Simulation summary

- α-quartz SiO₂(10-10) with 7.6 vicinal SiOH/nm², band of the O-H stretch of OH bonded to Si (one mode per cell) at the reacting site after the step O-H* + HfCl4 → O-HfCl3* + HCl, 1.3 nm² surface cell: rev-vdW-DF2 (remark: not checked against measurements; the product may have lower forms) absolute IR intensity A per cell (E-field perpendicular to the surface) 39 km/mol
- initially clean NbN(100) after adsorption of 1.3 H atoms per nm², reaction 1/2 H2(g) → H(surface), 0.78 nm² supercell: rev-vdW-DF2//r²SCAN+rVV10 (remark: not checked against measurements) coverage-averaged reaction energy, 0 → this coverage 0.05 eV
- clean Ni(100) surface with adsorbed ethanol, non-dissociative adsorption, θ = 1.04 nm⁻²: r²SCAN+rVV10 (remark: this method missed its lab check) ΔE_ads (negative means binding) -1.15 eV
- amorphous Ga-Zn oxide (Ga:Zn = 1:1), O atom (bonded to 2 Ga and 1 Zn; 1.71 Å from the defect) at interstitial H (charge +1; as a hydroxyl; nearest metals Zn at 2.3 Å, Ga at 2.6 Å, Ga at 2.6 Å, Zn at 2.6 Å and Zn at 2.7 Å): r²SCAN (remark: such values missed their lab check; a learned potential made the glass) C_Q(¹⁷O) 4.75 MHz, η (EFG) 0.43
- ZrSiO4 (I41/amd), F on O's site next to a vacancy of O, charge 0, spin 1/2, about Cs symmetry, nucleus: F with 2 Zr at 2.09 to 2.28 Å and 1 Si at 2.33 Å, part of the defect, 2.33 Å from the atom with the most spin: PBEsol on HSE06 geometries (remark: this charge is never the stable one; in a test radical the isotropic part was over 25% off the all-electron value) a_iso(¹⁹F) 347 MHz, anisotropic hf coupling A_aniso of ¹⁹F (A∥ = A_iso + 2A_aniso) 43.7 MHz
- amorphous Ga-Zn oxide (Ga:Zn = 5:1), O atom (bonded to 2 Ga and 1 Zn; 3.44 Å from the defect) at an O vacancy holding one H (charge -1; as H on metal; the missing O was bonded to 3 Ga and 1 Zn; nearest metals Ga at 1.6 Å, Ga at 1.7 Å, Ga at 2.3 Å, Zn at 2.6 Å and Ga at 3.4 Å): r²SCAN (remark: not checked against measurements; a learned potential made the glass; metals trap two of the electrons; without the cell's charged background, about 0.2 eV higher per unit of positive charge; with the core hole its sign may differ) initial-state chemical shift of the O 1s binding energy from its mean in the defect-free film 0.03 eV, ΔE_B(O 1s, initial state) with respect to the same site in the defect-free cell 0.12 eV
- (111) face of bare aluminum, ordered monolayer of the sulfonic acid C12H26O3S (R-SO3H → RSO3* + ½ H2, R = dodecyl): r²SCAN+rVV10 on rev-vdW-DF2 geometries (remark: this kind of calculation missed its lab check) surface coverage that minimizes the energy per molecule (out of 3.63, 4.15 and 4.84) 3.63 molecules/nm²
- the aqueous reaction H2O2 + Sn(OH)3(OSnF2(OH)) → SnF2(OH)(OOH) + Sn(OH)4, undissociated molecules at 1 mol/L in pure water, no explicit solvent: ωB97M-V/SMD//B3LYP-D4 (remark: checked against only a few measurements) Δ_rG(25 °C) 15.0 kJ/mol, electronic reaction energy 35.9 kJ/mol
- rs-Al₀.₆₇Sc₀.₃₃N with 2.08 cation% Mg and 2.08 cation% Si, relaxed lattice parameters and positions (zero stress), one Al₃₀Sc₁₆SiMgN₄₈ SQS, no configurational averaging: r²SCAN (remark: not checked against measurements) unit-cell parameter a 4.220 Å
- HfC (hafnium(IV) carbide) (Fm-3m, no. 225), Pt_C defect: r²SCAN (remark: not checked against measurements) dissolution energy of Pt with bulk Pt and diamond as reference states 3.91 eV
- the gas-phase protolysis NbBr5 + (CH3)3CNH2 → Nb((CH3)3CNH)Br4 + HBr: PW6B95-D3(BJ)//ωB97X-D3(BJ) (remark: the same calculation in ωB97M-V missed its lab check on transition metals' reaction enthalpies) reaction enthalpy ΔH_r (298 K) 12.3 kJ/mol
- HfZrO₄ (hafnium zirconate) (Pc, no. 7), (La_Hf–V_O) defect complex, polar orthorhombic phase, Hf and Zr in alternate (001) planes, charge -2, spin 1/2, on the O site with 2 Hf and 1 Zr at a mean 2.11 Å, about C1 symmetry, nucleus: La with 7 O at 2.33 to 2.89 Å, part of the defect, 3.53 Å from the atom with the most spin: DD-PBE0 on HSE06 geometries spin-up minus spin-down electron count in the atom's Voronoi cell 0.114 electrons
- pre-reaction complex of the gas-phase protolysis RhCl(CO)₂ + CH₃SH → Rh(CH₃S)(CO)₂ + HCl, in the singlet electronic state: r²SCAN-D4//ωB97X-D3(BJ) (remark: not checked against measurements) 298 K enthalpy referenced to the isolated reactants -133.6 kJ/mol
- theta-aluminum(III) oxide, (Ga_Al–Si_Al) defect complex, charge 0, spin 1/2, on the Al site with 4 O at a mean 1.77 Å and the Al site with 4 O at a mean 1.77 Å, about C1 symmetry, nucleus: Si with 4 O at 1.66 to 1.72 Å, part of the defect and with the most spin: PBEsol on HSE06 geometries (remark: this charge is never the stable one; the isotropic part lacks core polarization) ²⁹Si isotropic hyperfine coupling constant -337 MHz, axial component b of the ²⁹Si hyperfine tensor (A∥ = a + 2b) -19.4 MHz
- reactant complex (RC) of the silylation CuI(g) + Si₂Cl₆(g) → Cu(SiCl₃)(g) + SiCl₃I(g), in the singlet electronic state: ωB97X-D3(BJ) Si–I distance (bond formed in the reaction) 5.44 Å, Mayer bond index of the Si-I bond that the reaction creates 0.00
- Ga-Zn-O in the amorphous phase (Ga:Zn at. ratio 1:5), Zn atom (bonded to 4 O; 3.69 Å from the defect) at an O vacancy holding two H (charge 0; as two H on metals; the missing O was bonded to 2 Ga and 1 Zn; nearest metals Ga at 1.8 Å, Zn at 2.0 Å, Ga at 2.8 Å, Zn at 3.2 Å and Zn at 3.3 Å): r²SCAN (remark: such values missed their lab check; a learned potential made the glass; includes a lasting rearrangement of the glass) ⁶⁷Zn quadrupole coupling constant (C_Q) 25.8 MHz, η (EFG) 0.29